Calculated properties

* Ti10B5CSi4 (Pm), under uniaxial strain of -0.5% in the [100] direction: HSE06 DOS within ~0.4 eV of EF 0.335 states/eV per atom
* PbTa5Ge6 (Cmmm): r2SCAN DOS within ~0.4 eV of EF 0.508 states/eV per atom
* KAsF4 (Pmn21): PBEsol me* 1.51 m0
* SnV2S5Te (P3m1): rev-vdW-DF2 magnetization M 0.15 Bohr magnetons per atom
* La2AuCu (Pmc21): PBEsol calculated electronic band gap 0.00 eV
* SiNH6F (R3m), at a pressure of 2 GPa: rev-vdW-DF2 median optical transition energy 9.865 eV
* Fe2CuPdTe8 (C2/m): LDA (remark: doubtful: it includes the strain energy of another functional's geometry) formation energy -0.19 eV atom⁻¹
* NpS (Pm-3m): PBEsol+D3(BJ) Debye temperature from elastic wave velocities 283.5 K
* BaYSe2H (P4/mmm): PBEsol (remark: without LO-TO splitting) highest optical phonon frequency at Γ 1369 cm-1
* AuSbTe (C2/c): rMS-RPBEl (remark: doubtful: it includes the strain energy of another functional's geometry) formation energy -0.15 eV atom⁻¹
* Mg4Ag3Ge (R-3m): PET-MAD-S 1.6 (machine-learned potential) single-crystal elastic constant C44 20.52 GPa, Poisson's ratio (Voigt–Reuss–Hill average) 0.342, polycrystalline P-wave velocity 4.065 km/s, polycrystalline transverse sound velocity 1.992 km/s, Debye temperature from elastic wave velocities 254.0 K
* CsCuF4 (P4/mmm): r2SCAN (remark: doubtful: two programs disagree under PBEsol) reflectivity at 589 nm 6.111 %, absorption index k at 589 nm 0.460